Simulation summary

r2SCAN+U run on trigonal MnCoZn2O4 (space group P3m1, #156) finished: stabilisation energy of spiral magnetic order with respect to the lowest-energy collinear order = 3.4 meV per magnetic atom
LAK run on orthorhombic Na2Rb2CsSiP3 (space group Cmce, #64) finished: crystal density = 3.08 g/cm3, E_compound − E_competing phases = 14 meV atom⁻¹
r2SCAN run on orthorhombic SrO2(301) slab (space group Immm, #71) finished: γ_surf = 0.52 J m⁻²
r2SCAN run on tetragonal ScZnO (space group P4/nmm, #129) finished: crystal density = 4.42 g/cm3, E_compound − E_competing phases = 195 meV atom⁻¹, cohesive energy per atom = 4.89 eV per atom, DOS at the Fermi level = 0.32 per eV per atom
HSE06 run on cubic OsSrNaSiO6 (space group F-43m, #216) finished: calculated E_g (direct) = 2.19 eV, crystal density = 6.79 g/cm3, E_compound − E_competing phases = 177 meV atom⁻¹
r2SCAN+rVV10 run on trigonal GaZnPO (space group P3, #143) finished: volume = 15.9 Å³ per atom
r2SCAN run on CdAuS2 (space group C2/m) finished: volume = 22.4 Å³ per atom
r2SCAN run on orthorhombic ZnCr2 (space group Cmme, #67) finished: largest atomic magnetic moment = 2.79 μ_B, magnetization = 0.00 T, magnitude of the spin polarization at the Fermi level = 0.00 %
r2SCAN+U run on monoclinic Ni3Zn4Cd2Mg12O21 (space group Cm, #8) finished: net magnetic moment μ = 0.00 μB/atom
r2SCAN+rVV10 run on triclinic Zn2OTe (space group P1, #1) finished: calculated E_g (direct) = 0.39 eV
r2SCAN+rVV10 run on Al2Si2O5(OH)4 (space group Cc) finished: ΔH_f = -2.46 eV per atom [observed: formation enthalpy = -4118.8 kJ/mol (dickite, 298.15 K)]
r2SCAN run on hexagonal SnCu6Ni (space group P63/mmc, #194) finished: ΔH_f = 0.09 eV per atom